Simulation summary

| Formula | Space group | Case | Theory | Remark | Result |
|---|---|---|---|---|---|
| Pt2CuAl2 | P3m1 | - | EAM (force field) | - | c<sub>11</sub> 119.9 GPa; c<sub>12</sub> 129.9 GPa; c<sub>13</sub> 85.40 GPa; c<sub>33</sub> 158.2 GPa; c<sub>44</sub> 13.87 GPa |
| Ga<sub>2</sub>TeSe | P6<sub>3</sub>mc | +1.5% equibiaxial strain in (0001) | PBE+D3(BJ) | - | average volume per atom 28 Å³/atom |
| Co3PtSiGe | Pm | - | LDA | - | magnetization M 0.2 Bohr magnetons per atom |
| WHfN<sub>2</sub> | P-6m2 | +3% equibiaxial strain in (0001) | optB88-vdW | - | average volume per atom 11 Å³/atom |
| NbTiO<sub>4</sub> | I-4m2 | - | LDA | doubtful: it includes the strain energy of another functional's geometry | total-energy difference E − E_I41/a -48.62 meV per atom |
| Sn<sub>3</sub>GeSi<sub>2</sub>N<sub>8</sub> | Pm | +2% equibiaxial strain in (100) | LDA | doubtful | m<sub>h</sub>* (harmonic average over directions) 1.672 m₀ |
| SnSSe | Cc | -0.8% uniaxial strain parallel to [010] | PBEsol | - | energy difference ΔE with respect to the unstrained lattice 0.071 meV per atom; uniaxial stress (tension positive) -0.068 GPa |
| ZrI<sub>2</sub> | - | free-standing 2D crystal | r2SCAN | - | formation enthalpy -1.2 eV/atom |